{"compound": "LaPdAuIn2", "space_group": "P4/nmm, tetragonal", "method": "DFT (r2SCAN)", "electrons per atom (filled shells, La 5d)": 1.9, "band centre from the Fermi level (filled shells, La 5d) [eV]": -2.16, "electrons per atom (filled shells, La 4f)": 0.1, "band centre from the Fermi level (filled shells, La 4f) [eV]": -1.56, "electrons per atom (filled shells, Pd 4d)": 9.3, "band centre from the Fermi level (filled shells, Pd 4d) [eV]": -3.01}
{"compound": "AcReH9", "space_group": "P6_3/mmc, hexagonal", "method": "DFT (r2SCAN)", "electrons per atom (filled shells, H 1s)": 1.0, "band centre from the Fermi level (filled shells, H 1s) [eV]": -6.22}
{"compound": "CsNaMgI4", "space_group": "P2_1/m, monoclinic", "method": "r²SCAN+rVV10", "electrons per atom (filled shells, Cs 5p)": 6.0, "band centre from the valence band top (filled shells, Cs 5p) [eV]": -7.36, "electrons per atom (filled shells, I 5p)": 5.7, "band centre from the valence band top (filled shells, I 5p) [eV]": -1.13}
{"compound": "Fe5Co2", "space_group": "R-3m, rhombohedral", "method": "DFT (r2SCAN)", "electrons per atom (filled shells, Fe 3d)": 6.7, "band centre from the Fermi level (filled shells, Fe 3d) [eV]": -2.74, "electrons per atom (filled shells, Co 3d)": 7.8, "band centre from the Fermi level (filled shells, Co 3d) [eV]": -2.70}
{"compound": "Nb2CuSn", "space_group": "P4/mmm, tetragonal", "method": "DFT (r2SCAN)", "electrons per atom (filled shells, Sn 5p)": 2.9, "band centre from the Fermi level (filled shells, Sn 5p) [eV]": -3.69}
{"compound": "SrCa3Ni", "space_group": "Pmn2_1, orthorhombic", "method": "r²SCAN+rVV10", "electrons per atom (filled shells, Ni 3d)": 9.2, "band centre from the Fermi level (filled shells, Ni 3d) [eV]": -1.61}
{"compound": "PdCuAl2", "space_group": "P4/mmm, tetragonal", "method": "DFT (r2SCAN)", "electrons per atom (filled shells, Pd 4d)": 9.4, "band centre from the Fermi level (filled shells, Pd 4d) [eV]": -4.37, "electrons per atom (filled shells, Cu 3d)": 9.7, "band centre from the Fermi level (filled shells, Cu 3d) [eV]": -4.22, "electrons per atom (filled shells, Al 3p)": 2.4, "band centre from the Fermi level (filled shells, Al 3p) [eV]": -4.50}
{"compound": "AgSbF4", "space_group": "I4_1md, tetragonal", "method": "DFT (r2SCAN)", "electrons per atom (filled shells, Ag 4d)": 9.9, "band centre from the valence band top (filled shells, Ag 4d) [eV]": -2.38, "electrons per atom (filled shells, Sb 5s)": 1.5, "band centre from the valence band top (filled shells, Sb 5s) [eV]": -6.90, "electrons per atom (filled shells, Sb 5p)": 1.2, "band centre from the valence band top (filled shells, Sb 5p) [eV]": -5.39}
{"compound": "BaCuAgAs2", "space_group": "I-4m2, tetragonal", "method": "DFT (r2SCAN)", "electrons per atom (filled shells, Ba 5p)": 6.0, "band centre from the Fermi level (filled shells, Ba 5p) [eV]": -13.84, "electrons per atom (filled shells, Cu 3d)": 9.8, "band centre from the Fermi level (filled shells, Cu 3d) [eV]": -2.87, "electrons per atom (filled shells, Ag 4d)": 9.8, "band centre from the Fermi level (filled shells, Ag 4d) [eV]": -5.33}
{"compound": "MgIrPdIn", "space_group": "F-43m, cubic", "method": "DFT (r2SCAN)", "electrons per atom (filled shells, In 5p)": 2.4, "band centre from the Fermi level (filled shells, In 5p) [eV]": -3.86}
{"compound": "Y4Ag3In", "space_group": "R-3m, rhombohedral", "method": "DFT (r2SCAN)", "electrons per atom (filled shells, Y 4d)": 2.1, "band centre from the Fermi level (filled shells, Y 4d) [eV]": -1.94, "electrons per atom (filled shells, Ag 4d)": 9.7, "band centre from the Fermi level (filled shells, Ag 4d) [eV]": -5.18, "electrons per atom (filled shells, In 5s)": 1.2, "band centre from the Fermi level (filled shells, In 5s) [eV]": -5.87}
{"compound": "Cs2Co2PtSe4", "space_group": "Fmmm, orthorhombic", "method": "r²SCAN+rVV10", "electrons per atom (filled shells, Se 4p)": 4.7, "band centre from the valence band top (filled shells, Se 4p) [eV]": -3.56}
{"compound": "Na3TcO5", "space_group": "P3_121, trigonal", "method": "DFT (r2SCAN)", "electrons per atom (filled shells, Tc 4d)": 4.2, "band centre from the valence band top (filled shells, Tc 4d) [eV]": -5.01, "electrons per atom (filled shells, O 2p)": 4.9, "band centre from the valence band top (filled shells, O 2p) [eV]": -2.25}
{"compound": "BaAuBi2", "space_group": "Cmcm, orthorhombic", "method": "r²SCAN+rVV10", "electrons per atom (filled shells, Bi 6p)": 3.8, "band centre from the Fermi level (filled shells, Bi 6p) [eV]": -2.69}
{"compound": "La2Te", "space_group": "I4/mmm, tetragonal", "method": "r²SCAN+rVV10", "electrons per atom (filled shells, La 5d)": 2.4, "band centre from the Fermi level (filled shells, La 5d) [eV]": -1.68, "electrons per atom (filled shells, La 4f)": 0.1, "band centre from the Fermi level (filled shells, La 4f) [eV]": -1.44, "electrons per atom (filled shells, Te 5s)": 1.5, "band centre from the Fermi level (filled shells, Te 5s) [eV]": -12.21}
{"compound": "Sr2Pt6GeAs", "space_group": "C2/m", "method": "DFT (r2SCAN)", "electrons per atom (filled shells, Pt 5d)": 9.1, "band centre from the Fermi level (filled shells, Pt 5d) [eV]": -3.22, "electrons per atom (filled shells, Ge 4s)": 1.4, "band centre from the Fermi level (filled shells, Ge 4s) [eV]": -9.90, "electrons per atom (filled shells, Ge 4p)": 3.0, "band centre from the Fermi level (filled shells, Ge 4p) [eV]": -4.16}